formula, space group, system, functional, result
tetragonal ordered Hf₀.₅Zr₀.₅O₂, No. 115, -, GW (G0W0@PBE), calculated minimum direct band gap 5.945 eV
rhombohedral Ga₅Al₃P₄As₄, No. 160, "(10-10) biaxial strain, ε = +2%", DFT-PBEsol, strain component in the direction normal to (10-10) -1.196 %